First-principles data

| Formula | Symmetry | System | Theory | Remark | Result |
|---|---|---|---|---|---|
| beta-Si3N4 | - | substitutional Ti on the Si site paired with a Si-on-N antisite defect (Ti_Si–Si_N), charge +2, spin 3/2, on the N site with 3 Si at a mean 1.74 Å, about Cs symmetry, nucleus: Ti with 5 N at 2.34 to 2.75 Å and 3 Si at 2.56 to 2.66 Å, part of the defect and with the most spin | DD-PBE0 on HSE06 geometries | not checked against measurements; the ground state is unsure | nuclear quadrupole coupling constant CQ of ⁴⁷Ti -26.2 MHz |
| rutile TiO2 | P42/mnm | W on Ti's site, charge 0, spin 1, about Cs symmetry, nucleus: Ti with 6 O at 1.99 to 2.06 Å, with the most spin | PBEsol on HSE06 geometries | not checked against measurements | nuclear quadrupole coupling constant CQ of ⁴⁷Ti 5.04 MHz |
| wurtzite AlN | - | substitutional Ti on the Al site paired with substitutional Ca on the Al site (Ti_Al–Ca_Al), charge +1, spin 1/2, about C1 symmetry, nucleus: Ti with 4 N at 1.85 to 1.93 Å, part of the defect, 4.76 Å from the atom with the most spin | HSE | not checked against measurements; the sign means little, as η is near 1 | nuclear quadrupole coupling constant CQ of ⁴⁷Ti -18.7 MHz; EFG asymmetry parameter η 0.94 |
| HfSiO4 | I41/amd | Si on Hf's site next to Ti on Hf's site, charge +1, spin 1/2, about C1 symmetry, nucleus: Ti with 7 O at 1.88 to 2.17 Å, part of the defect, 5.41 Å from the atom with the most spin | HSE | not checked against measurements | nuclear quadrupole coupling constant CQ of ⁴⁷Ti 21.5 MHz; EFG asymmetry parameter η 0.18 |
| monoclinic HfO2 | P2_1/c, no. 14 | substitutional Ti on the Hf site paired with substitutional S on the O site (Ti_Hf–S_O), charge -1, spin 1/2, on the O site with 3 Hf at a mean 2.08 Å, about C1 symmetry, nucleus: Ti with 5 O at 1.91 to 2.20 Å and 1 S at 2.31 Å, part of the defect and with the most spin | r2SCAN on HSE06 geometries | not checked against measurements | nuclear quadrupole coupling constant CQ of ⁴⁷Ti 43.6 MHz |